Simulation summary

the gas-phase ion-pair formation e⁻ + La(OH)(OEt)2 → La(OH)(OEt)⁺ + OEt⁻ + e⁻ by CCSD(T)//ωB97X-D3(BJ) (remark: not checked against measurements) -> minimum energy thermochemically required for the reaction at 0 K 7.87 eV
ordered PbZr0.5Ti0.5O3 in R3m, Ba-on-Pb substitution (Ba_Pb), at the 3a Wyckoff position with 9 O nearest neighbours, average distance 2.77 Å by r2SCAN meta-GGA (remark: this charge state isn't settled) -> r_min(Ba–O), charge state q = +1 2.78 Å, off-center distance of the Ba dopant, charge state +1 0.30 Å
CH3CHCHCH2 adsorbed on Ir(100) by r²SCAN+rVV10//rev-vdW-DF2 (remark: the same calculation in rev-vdW-DF2 missed its lab check) -> formation energy (reference species: CH4(g), H2(g)) 1.84 eV
Ni(CH2CHCH2)Cp adsorbed on Ni-terminated δ-Ni2Si(100) (axes b < a < c) precovered with 5.7 CH3 per nm², supercell area of 1.05 nm² by rev-vdW-DF2 (remark: this method missed its lab check on clean surfaces) -> formation energy referenced to the Ni(allyl)Cp molecule in the gas phase -0.64 eV
the reaction cyclo[CH(CH2CH3)CH2CH2CH2CH2]* → cyclo[C(CH2CH3)CH2CH2CH2CH2]* + H* on Rh(100) by harmonic transition-state theory on rev-vdW-DF2 (remark: this method missed its lab check on barriers) -> log10 k_fwd (s⁻¹) at 200 °C 7.0, log10 k_fwd (s⁻¹) at 300 °C 8.0, log10 k_fwd (s⁻¹) at 400 °C 8.7, log10 of the reverse reaction rate per site in s⁻¹ at unit coverages and 300 °C 7.5, log10 of the probability of reaction per surface impingement from the gas at 300 °C -0.9
gaseous H2O, name: water by G0W0@ωB97X-D3(BJ)//ωB97X-D3(BJ) (remark: not checked against measurements) -> binding energy of occupied level 4, counted from the highest, with levels of like energy grouped 32.5 eV
loss of one Br atom from adsorbed MoO2Br2 to the Mo(321) surface, leaving MoO2Br* and Br*, at a hydrogen precoverage of 10.8 atoms per nm², supercell area of 1.11 nm² by harmonic transition-state theory on RPBE//rev-vdW-DF2 (remark: the layer rearranges into a higher form than its reference, and a lower one may exist; may be too fast, as any rise to the separated fragments isn't counted) -> log10 of the reactive sticking probability at 300 °C, assuming no blocking by the layer 0.0
hydroxylated α-Al2O3(0001), with 15.3 bridging OH per nm², P atom (in a molecule with no bond to the surface; bonded to 3 O and C) of intact adsorbed BuPO3H2, coverage 0.73 per nm² by PBEsol ΔSCF on r²SCAN+rVV10 geometries (remark: its lab check passed, but had no case like this) -> binding energy Eb of the phosphorus 2p3/2 level with respect to the vacuum level of the surface without adsorbates (calibrated to one measured line) 137.30 eV